First-principles data

According to r2SCAN+U, scaled to measurement, calcite calcium carbonate has an E_em(Mn²⁺) from r²SCAN+U of 1.97 eV.
According to r2SCAN+U, scaled to measurement, cubic magnesium fluorozirconate has an E_em(Mn²⁺) from r²SCAN+U of 2.07 eV.
According to r2SCAN+U, scaled to measurement, calcium phosphinate (C2/c) has an E_em(Mn²⁺) from r²SCAN+U of 2.09 eV.
At the r2SCAN+U, scaled to measurement level, cadmium(II) iodate (C2/c) shows an E_em(Mn²⁺) from r²SCAN+U of 2.35 eV.
At the r2SCAN+U, scaled to measurement level, Zn₂SnF₆ (P-31m) shows an E_em(Mn²⁺) from r²SCAN+U of 1.92 eV.
According to r2SCAN+U, scaled to measurement, zinc(II) fluoride (P3₁21) has an E_em(Mn²⁺) from r²SCAN+U of 2.03 eV.
At the r2SCAN+U, scaled to measurement level, SrCdGeS₄ (Ama2) shows an E_em(Mn²⁺) from r²SCAN+U of 1.84 eV.
At the r2SCAN+U, scaled to measurement level, burnt lime shows an E_em(Mn²⁺) from r²SCAN+U of 2.03 eV.